Calculated properties

With r2SCAN+D3(BJ), we obtain for SiSbTe3 (R-3, rhombohedral) a CBM effective mass of 0.14 m_e.
With PBEsol+D3(BJ)+U, we obtain for EuMg2As2 (P-3m1, trigonal) (biaxially strained by -1.5% in the (0001) plane) a magnetization M of 1.40 μ_B/atom.